Computed values

Calculations on one He atom in Si4O5N2 glass with r2SCAN+rVV10 (remark: not checked against measurements; a learned potential made the glass) yield a binding energy at the deepest site in the host (free gas as zero, negative if bound, median across 5 cells) of -0.04 eV and a dissolution energy at the most favorable site including zero-point energy (referenced to the free gas, negative for binding, median across 5 cells) of -0.02 eV.

With r2SCAN+rVV10, we obtain for one Ar atom in Nb2O5 glass (remark: not checked against measurements; a learned potential made the glass) a binding energy at the deepest site in the host (free gas as zero, negative if bound, median across 5 cells) of 0.05 eV and a dissolution energy at the most favorable site including zero-point energy (referenced to the free gas, negative for binding, median across 5 cells) of 0.07 eV.

With PBE0-D3(BJ) on r2SCAN+rVV10 geometries, we obtain for one Ne atom in SiO2 glass (remark: not checked against measurements; a learned potential made the glass) a binding energy at the deepest site in the host (free gas as zero, negative if bound, median across 5 cells) of -0.08 eV.

Calculations on one He atom in ZrSiO4 glass with PBE0-D3(BJ) on r2SCAN+rVV10 geometries (remark: not checked against measurements; a learned potential made the glass) yield a binding energy at the deepest site in the host (free gas as zero, negative if bound, median across 5 cells) of 0.00 eV.

Calculations on one NH3 molecule in a-SiOCN containing 11 at.% H (Si40O40N18C10H14 cell) with r2SCAN on r2SCAN+rVV10 geometries (remark: not checked against measurements; the glass is a bond-switching model) yield a binding energy at the deepest site in the host (free gas as zero, negative if bound, median across 5 cells) of -0.51 eV.

Calculations on one Kr atom in AlN glass with PBE0-D3(BJ) on r2SCAN+rVV10 geometries (remark: not checked against measurements; a learned potential made the glass) yield a binding energy at the deepest site in the host (free gas as zero, negative if bound, median across 5 cells) of 3.21 eV.

Calculations on one Ar atom in Ta2O5 glass with r2SCAN on r2SCAN+rVV10 geometries (remark: not checked against measurements; a learned potential made the glass) yield a binding energy at the deepest site in the host (free gas as zero, negative if bound, median across 5 cells) of 0.49 eV.

With rev-vdW-DF2 on r2SCAN+rVV10 geometries, we obtain for one H2O molecule in Ga2O3 glass (remark: not checked against measurements; a learned potential made the glass; for the intact gas, which may also react with the glass; in some cells a lower site may be missing) a binding energy at the deepest site in the host (free gas as zero, negative if bound, median across 5 cells) of -0.65 eV.